Simulation summary

When a Zn atom (bonded to 4 O; 3.51 Å from the defect) at interstitial H (charge -1; as a hydroxyl; nearest metals Zn at 2.4 Å, Zn at 2.5 Å, Zn at 2.8 Å, Zn at 2.8 Å and Zn at 2.8 Å) in indium zinc oxide (amorphous, 1 In per 1 Zn) is calculated with r2SCAN meta-GGA (remark: such values missed their lab check; a learned potential made the glass; it may ionize in a larger cell; metals trap two of the electrons, and in HSE06 such forms are almost never as stable as charge +1), the ⁶⁷Zn quadrupole coupling C_Q (eQV_zz/h) is 26.1 MHz and the η_Q is 0.81.